Calculated properties

compound & case & functional & remark & result \\
\hline
amorphous-phase Ga2O3 & Ga atom (bonded to 4 O; to 5 O without the defect; 3.86 Å from the defect) at an O vacancy holding two H (charge +2; as one H on metal and a hydroxyl; the missing O was bonded to 3 Ga; nearest metals Ga at 1.9 Å, Ga at 2.3 Å, Ga at 2.5 Å, Ga at 2.7 Å and Ga at 2.9 Å) & DFT (r2SCAN) & not checked against measurements; a learned potential made the glass; without the cell's charged background, about 0.2 eV higher per unit of positive charge; with the core hole its sign may differ & initial-state Ga 1s binding-energy shift (relative to its element's mean in the defect-free film) 0.46 eV; initial-state Ga 1s binding-energy shift (relative to the same atom without the defect) 0.35 eV \\
interstitial C near the interface of SiO2 with the ±c faces of 4H-SiC & 2.1 Å into the amorphous SiO2 from interface 1, the Si face, (0001), of 4H-SiC against SiO2, bonded to 1 O at charge +2, bonded to 1 H + 1 O + 1 Si at charge -1 & hybrid DFT (HSE06) & one site in one model; a metastable level; its rebonding leaves an atom further out short of a bond; the defect moves or rebonds away from this site; its depth differs with its charge; this method missed its lab check & transition level above valence band of 4H-SiC (+2/+1) 1.53 eV; transition level below conduction band of 4H-SiC (+2/+1) 1.60 eV; transition level above valence band of amorphous SiO2 (+2/+1) 3.80 eV; transition level below conduction band of amorphous SiO2 (+2/+1) 3.67 eV \\
the reactant complex of the gas-phase oxidative addition RhCl(PF3) + H2S → RhH(SH)Cl(PF3) & triplet & ωB97X-D3(BJ) & - & S-H distance (bond that the reaction breaks) 1.34 Å; S-H Mayer bond order (bond that the reaction breaks) 0.95; Rh-S distance (bond that the reaction forms) 2.51 Å; Rh-S Mayer bond order (bond that the reaction forms) 0.51; Rh-H distance (bond that the reaction forms) 2.93 Å; Rh-H Mayer bond order (bond that the reaction forms) 0.00 \\
bare GaN(10-10) & intact adsorbed MgCp2, coverage 1.01 per nm² & r2SCAN on r2SCAN+rVV10 geometries & partly dissociated, with a bond stretched by over 18% & shift of the vacuum level by the adsorbate (relative to the adsorbate-free surface) -0.84 eV \\
transformation of Br2 plus AlCl2(AsH2)(H2O) into AsH2Br plus AlBrCl2(H2O) under aqueous conditions & solutes in molecular (undissociated) form, 1 M in pure water, implicit solvation only & PBE0-D3(BJ)/SMD//B3LYP-D4 & checked against only a few measurements & Gibbs energy of reaction at 25 °C -242.1 kJ/mol \\
gas-phase dissociative ionization e⁻ + GeH(OMe)3 → GeH(OMe)2⁺ + OCH3 + 2 e⁻ & - & CCSD(T)//ωB97X-D3(BJ) & not checked against measurements & thermochemical threshold energy at 0 K 11.02 eV \\
out-diffusion of O at the tetragonal MoSi2(110) surface terminated by both Mo and Si & 1.9 O nm⁻², initial state: lowest-energy site 2.15–4.3 Å deep, final state: lowest-energy site ≤ 2.15 Å deep & RPBE + harmonic transition-state theory on rescaled rev-vdW-DF2 geometries and vibrations & not checked against measurements & log10 of the rate constant in s⁻¹ (200 °C) 5.0; log10 of the rate constant in s⁻¹ (300 °C) 6.5; log10 of the rate constant in s⁻¹ (400 °C) 7.5 \\
reaction Ta((CH3)3CN)(N(CH3)2)3(NH3)* → Ta((CH3)3CN)(HN(CH3)2)(N(CH3)2)2(NH2)* on N-terminated ε-TaN(10-11) & - & optB88-vdW//rev-vdW-DF2 & this method puts whole depositions too far uphill; a pose with a barely broken bond is lower & reaction energy (each species adsorbed separately) -0.62 eV \\
Si(111), with one H on each top Si atom & etch step (*Si)GeI3 + H2O(g) → *SiH + GeI3(OH)(g) (H2O breaking the last Ge-Si back bond), 1.15 nm² cell & r2SCAN+rVV10 & not checked against measurements & adsorption energy before reaction (negative if bound) -0.27 eV; reaction energy (from the separated reactants to the separated products) 0.46 eV; reaction energy (from the separated reactants to the adsorbed products, before desorption) 0.09 eV; desorption energy of the gaseous product 0.37 eV \\
hydroxylated monoclinic HfO2(-111) with terminal and bridging OH densities of 2.3 and 2.3 nm⁻² respectively & band of the bend of OH bonded to two Hf (the 2nd highest in wavenumber of 4 such; one mode per cell) at the reacting site after the step O-H* + Si(nPr)Cl3 → O-Si(nPr)Cl2* + HCl, A_cell = 1.3 nm² & DFT (PBEsol) & not checked against measurements; the product may have lower forms & infrared intensity (per cell, field normal to the surface) 0.7 km/mol \\
gas-phase ligand exchange between IrCl(CO)3 and AlI3 to form IrI(CO)3 and AlClI2 & - & ωB97X-D3(BJ) & - & Ir-Cl distance (reacting bond in the first reactant) 2.33 Å; Ir-Cl Mayer bond order (reacting bond in the first reactant) 0.75; Hirshfeld charge on the Ir in the first reactant 0.00 e; Al-I distance (reacting bond in the second reactant) 2.43 Å; Al-I Mayer bond order (reacting bond in the second reactant) 1.29; Hirshfeld charge on the Al in the second reactant 0.35 e \\
a-SiO2 terminated by OH at an areal density of 4.1 nm⁻² & band of the bend of OH bonded to Si (mixed with the motion of the slab's own bonds; Si-O stretch of OH bonded to Si; one mode per cell) at the reacting site before the step O-H* + SiMe3(OEt) → O-SiMe3* + EtOH, A_cell = 1.5 nm² & r2SCAN+rVV10 & one small patch, and a learned potential made the glass; less sure, as it couples to atoms that were held & share of the named motion in the band 65 % \\